First-principles data

formula & symmetry & method & result \\
\hline
MnIr4 & I4/m & r2SCAN & energy lowering from the most stable collinear to a non-collinear spin structure 0.0 meV per magnetic atom; energy lowering due to spin noncollinearity with the structure frozen 0.0 meV per magnetic atom; stabilisation energy of non-coplanar magnetic order with respect to the lowest-energy planar or collinear order 0.0 meV per magnetic atom; stabilisation energy of the lowest-energy order found (collinear or non-collinear) with respect to the candidate's own magnetic order 0.0 meV per magnetic atom; net magnetisation per magnetic atom with non-collinear spins allowed 0.00 Bohr magnetons; magnetization allowing for noncollinear spins 0.00 T \\
Mn3Zn5 & Cmmm & r2SCAN & energy lowering from the most stable collinear to a non-collinear spin structure 0.0 meV per magnetic atom; energy lowering due to spin noncollinearity with the structure frozen 0.0 meV per magnetic atom; stabilisation energy of non-coplanar magnetic order with respect to the lowest-energy planar or collinear order 0.0 meV per magnetic atom; stabilisation energy of the lowest-energy order found (collinear or non-collinear) with respect to the candidate's own magnetic order 0.0 meV per magnetic atom; net magnetisation per magnetic atom with non-collinear spins allowed 1.23 Bohr magnetons; magnetization allowing for noncollinear spins 0.38 T \\
MnIr2 & Immm & r2SCAN & energy lowering from the most stable collinear to a non-collinear spin structure 9.0 meV per magnetic atom; energy lowering due to spin noncollinearity with the structure frozen 15.6 meV per magnetic atom; stabilisation energy of non-coplanar magnetic order with respect to the lowest-energy planar or collinear order 0.0 meV per magnetic atom; stabilisation energy of the lowest-energy order found (collinear or non-collinear) with respect to the candidate's own magnetic order 44.1 meV per magnetic atom; angle between the nearest non-collinear spins 120 °; net magnetisation per magnetic atom with non-collinear spins allowed 0.00 Bohr magnetons \\
Ta2Mn3Si & P63/mmc & r2SCAN & energy lowering from the most stable collinear to a non-collinear spin structure 0.0 meV per magnetic atom; energy lowering due to spin noncollinearity with the structure frozen 0.0 meV per magnetic atom; stabilisation energy of non-coplanar magnetic order with respect to the lowest-energy planar or collinear order 0.0 meV per magnetic atom; stabilisation energy of the lowest-energy order found (collinear or non-collinear) with respect to the candidate's own magnetic order 0.0 meV per magnetic atom; net magnetisation per magnetic atom with non-collinear spins allowed 0.00 Bohr magnetons; magnetization allowing for noncollinear spins 0.00 T \\
Mn4FeGa & C2/m & r2SCAN & energy lowering from the most stable collinear to a non-collinear spin structure 0.0 meV per magnetic atom; energy lowering due to spin noncollinearity with the structure frozen 0.0 meV per magnetic atom; stabilisation energy of non-coplanar magnetic order with respect to the lowest-energy planar or collinear order 0.0 meV per magnetic atom; stabilisation energy of the lowest-energy order found (collinear or non-collinear) with respect to the candidate's own magnetic order 0.0 meV per magnetic atom; net magnetisation per magnetic atom with non-collinear spins allowed 0.00 Bohr magnetons; magnetization allowing for noncollinear spins 0.00 T \\
Zr5MnSb2 & I4/mcm & r2SCAN & energy lowering from the most stable collinear to a non-collinear spin structure 0.0 meV per magnetic atom; energy lowering due to spin noncollinearity with the structure frozen 0.0 meV per magnetic atom; stabilisation energy of non-coplanar magnetic order with respect to the lowest-energy planar or collinear order 0.0 meV per magnetic atom; stabilisation energy of the lowest-energy order found (collinear or non-collinear) with respect to the candidate's own magnetic order 0.0 meV per magnetic atom; net magnetisation per magnetic atom with non-collinear spins allowed 0.00 Bohr magnetons; magnetization allowing for noncollinear spins 0.00 T \\
MnCo2Ga4 & P4/mmm & r2SCAN & energy lowering from the most stable collinear to a non-collinear spin structure 0.0 meV per magnetic atom; energy lowering due to spin noncollinearity with the structure frozen 0.0 meV per magnetic atom; stabilisation energy of non-coplanar magnetic order with respect to the lowest-energy planar or collinear order 0.0 meV per magnetic atom; stabilisation energy of the lowest-energy order found (collinear or non-collinear) with respect to the candidate's own magnetic order 0.0 meV per magnetic atom; net magnetisation per magnetic atom with non-collinear spins allowed 0.00 Bohr magnetons; magnetization allowing for noncollinear spins 0.00 T \\
spinel ZnCr2S4 & Fd-3m & r2SCAN & energy lowering from the most stable collinear to a non-collinear spin structure 0.5 meV per magnetic atom; energy lowering due to spin noncollinearity with the structure frozen 0.8 meV per magnetic atom; stabilisation energy of non-coplanar magnetic order with respect to the lowest-energy planar or collinear order 0.0 meV per magnetic atom; stabilisation energy of the lowest-energy order found (collinear or non-collinear) with respect to the candidate's own magnetic order 0.5 meV per magnetic atom; angle between the nearest non-collinear spins 60 °; net magnetisation per magnetic atom with non-collinear spins allowed 0.00 Bohr magnetons \\
NbMnSi & P-62m & r2SCAN & energy lowering from the most stable collinear to a non-collinear spin structure 2.3 meV per magnetic atom; energy lowering due to spin noncollinearity with the structure frozen 3.5 meV per magnetic atom; stabilisation energy of non-coplanar magnetic order with respect to the lowest-energy planar or collinear order 0.0 meV per magnetic atom; stabilisation energy of the lowest-energy order found (collinear or non-collinear) with respect to the candidate's own magnetic order 2.3 meV per magnetic atom; angle between the nearest non-collinear spins 120 °; net magnetisation per magnetic atom with non-collinear spins allowed 0.00 Bohr magnetons \\
MnRuP & P-62m & r2SCAN & energy lowering from the most stable collinear to a non-collinear spin structure 3.3 meV per magnetic atom; energy lowering due to spin noncollinearity with the structure frozen 0.0 meV per magnetic atom; stabilisation energy of non-coplanar magnetic order with respect to the lowest-energy planar or collinear order 0.0 meV per magnetic atom; stabilisation energy of the lowest-energy order found (collinear or non-collinear) with respect to the candidate's own magnetic order 3.3 meV per magnetic atom; stabilisation of the most favourable collinear or non-collinear magnetic structure with respect to FM 3 meV per magnetic atom \\
B20-type MnGe & - & r2SCAN & energy lowering from the most stable collinear to a non-collinear spin structure 0.0 meV per magnetic atom; energy lowering due to spin noncollinearity with the structure frozen 0.0 meV per magnetic atom; stabilisation energy of non-coplanar magnetic order with respect to the lowest-energy planar or collinear order 0.0 meV per magnetic atom; stabilisation energy of the lowest-energy order found (collinear or non-collinear) with respect to the candidate's own magnetic order 0.0 meV per magnetic atom; net magnetisation per magnetic atom with non-collinear spins allowed 0.00 Bohr magnetons; magnetization allowing for noncollinear spins 0.00 T \\
ScFe6Al6 & Immm & r2SCAN & energy lowering from the most stable collinear to a non-collinear spin structure 0.0 meV per magnetic atom; energy lowering due to spin noncollinearity with the structure frozen 0.0 meV per magnetic atom; stabilisation energy of non-coplanar magnetic order with respect to the lowest-energy planar or collinear order 0.0 meV per magnetic atom; stabilisation energy of the lowest-energy order found (collinear or non-collinear) with respect to the candidate's own magnetic order 0.0 meV per magnetic atom; net magnetisation per magnetic atom with non-collinear spins allowed 1.94 Bohr magnetons; magnetization allowing for noncollinear spins 0.76 T \\
MnPt5 & Cmmm & r2SCAN & energy lowering from the most stable collinear to a non-collinear spin structure 0.0 meV per magnetic atom; energy lowering due to spin noncollinearity with the structure frozen 0.0 meV per magnetic atom; stabilisation energy of non-coplanar magnetic order with respect to the lowest-energy planar or collinear order 0.0 meV per magnetic atom; stabilisation energy of the lowest-energy order found (collinear or non-collinear) with respect to the candidate's own magnetic order 10.3 meV per magnetic atom; net magnetisation per magnetic atom with non-collinear spins allowed 0.00 Bohr magnetons; magnetization allowing for noncollinear spins 0.00 T \\